Calculated properties

[r²SCAN] N2NbTi [P4/mmm, #123]: ρλ product along the least favorable axis = 5.15 ×10⁻¹⁶ Ω m²
[r²SCAN] KLi2PS4 [I-42m, #121]: average partial charge on potassium by Bader partitioning = 0.82 e, average partial charge on lithium by Bader partitioning = 0.90 e, average partial charge on phosphorus by Bader partitioning = 1.58 e, average partial charge on sulfur by Bader partitioning = -1.05 e
[r²SCAN+rVV10] AsBaNa [P-62m, #189]: Ba 5p orbital occupancy per atom = 6.0, barycentre of the filled part of the Ba 5p band referenced to the valence band edge Ev = -13.28 eV, As 4s orbital occupancy per atom = 1.8, barycentre of the filled part of the As 4s band referenced to the valence band edge Ev = -9.07 eV, As 4p orbital occupancy per atom = 4.9, barycentre of the filled part of the As 4p band referenced to the valence band edge Ev = -1.07 eV
[HSE06] C12H8CoCuN8O4 [C2/c]: calculated direct gap Eg^dir = 3.34 eV
[r²SCAN+rVV10] AgRaTe3Y [Cmcm, #63]: shortest Ag–Te bond length = 2.79 angstrom, shortest Y–Te bond length = 3.09 angstrom, shortest Ra–Te bond length = 3.55 angstrom
[r²SCAN+rVV10 shifted to the HSE06 gap] BaLaAgS3 [Cmcm]: static index of refraction (electronic only) = 2.41, optical dielectric constant = 5.80, 589 nm refractive index = 2.55, Δn(λ → ∞) = 0.069, birefringence value (Δn) at λ = 589 nm = 0.080, constringence = 13
[r²SCAN] Ga5La [I4/mmm, #139]: plasma energy ħω_p = 3.85 eV, root-mean-square Fermi velocity = 7.18 ×10⁵ m/s, bulk resistivity × electron mean free path = 25.6 ×10⁻¹⁶ Ω m², minimum plasma energy ħω_p = 2.03 eV, plasma frequency along the direction where it is highest = 4.49 eV, resistivity–mean free path product along the best axis = 19.1 ×10⁻¹⁶ Ω m²
[r²SCAN] BMg2Pd4Pt2 [I4/mmm, #139]: Pd 4d orbital occupancy per atom = 9.4, band center ε_4d − EF of occupied Pd states = -2.78 eV, Pt 5d orbital occupancy per atom = 9.1, band center ε_5d − EF of occupied Pt states = -3.02 eV, B 2p orbital occupancy per atom = 2.4, band center ε_2p − EF of occupied B states = -5.10 eV
[r²SCAN] Sc2Pt4Al3 [Cmce]: Vzz(Sc) = 1.43 ×10²¹ V/m², Sc quadrupolar asymmetry parameter ηQ = 0.88, modulus of the scandium nuclear quadrupole coupling e²Qq/h = 7.61 MHz, highest-frequency Sc NQR line = 1.49 MHz
[r²SCAN+rVV10 shifted to the HSE06 gap] C6H6CuIN2O [P2_1/c, #14]: calculated absorption edge offset above Eg = 0.57 eV, photon energy at which the direct absorption coefficient reaches 10 μm⁻¹ = 3.08 eV, α_direct at λ = 589 nm = 0.36 per μm, ideal solar conversion efficiency of a 0.5 micron thick PV cell without phonon-assisted absorption = 14.4 %
[r²SCAN] B7ReTb3 [Cmcm, #63]: second-order elastic constant C44 = 158 GPa, second-order elastic constant C55 = 170 GPa, second-order elastic constant C66 = 133 GPa
[r²SCAN] As2Mg2Zn [P3m1, #156]: n-type DOS effective mass = 0.83 m₀, electron effective density of states (Nc) at 300 K = 1.9e+19 cm^-3, energy separation to the next conduction band = 1.12 eV, mh* = 0.45 m₀, hole density-of-states effective mass = 0.74 m₀, VB effective density of states at 300 K = 1.6e+19 cm^-3
[r²SCAN+U+rVV10] Br6KVY [P-31c, #163]: spin splitting between the valence band edges = 1.61 eV, spin splitting between the conduction band edges = 0.08 eV
[r²SCAN] Sr3In2Ga2 [C2/m]: unscreened plasma energy of the conduction electrons = 2.95 eV, smallest principal value of unscreened ħω_p = 1.38 eV, lowest-energy plasmon = 10.77 eV, plasmonic FOM (−Re ε/Im ε) at 633 nm = 0.04, total solar absorptance of an opaque surface = 47 %, T_vis of a 10 nm film = 29 %
[r²SCAN+U] Fr2VOF4·H2O [C2/c, #15]: Vzz(V) = 5.53 ×10²¹ V/m², V quadrupolar asymmetry parameter ηQ = 0.47, modulus of the vanadium nuclear quadrupole coupling e²Qq/h = 6.95 MHz, highest-frequency V NQR line = 1.46 MHz, Vzz(H) = 3.46 ×10²¹ V/m², H quadrupolar asymmetry parameter ηQ = 0.14
[r²SCAN+U] Cu3NiO6 [Cmmm]: reflectance at 450 nm = 45 %, reflectance at 550 nm = 41 %, reflectance at 633 nm = 47 %, reflectance at 650 nm = 48 %